DFT results

Task: estimate the r2SCAN+rVV10 result for a neutral Se-on-S antisite defect (site 1 of 2) in ordered CdS0.4Se0.2Te0.4 [Cm] (30-atom cell, chemical potentials of the pure elements) (remark: doubtful: it includes the strain energy of another functional's geometry).
Answer: defect formation energy 0.13 eV

Q: What does DFT-r2SCAN give for a neutral Si vacancy defect (site 4 of 5) in ordered PtNi3Ge1.5Si2.5 [Pm] (32-atom cell, chemical potentials of the pure elements)?
A: The defect formation energy is 1.86 eV.

Task: estimate the WC result for a neutral Se vacancy defect (site 1 of 2) in In4SbSe3 [I4/mmm] (32-atom cell, chemical potentials of the pure elements) (remark: doubtful: it includes the strain energy of another functional's geometry).
Answer: defect formation energy 1.89 eV

Task: estimate the DFT-r2SCAN result for a neutral Te vacancy defect in TaPd6Te [P4/mmm] (32-atom cell, chemical potentials of the pure elements).
Answer: defect formation energy 1.39 eV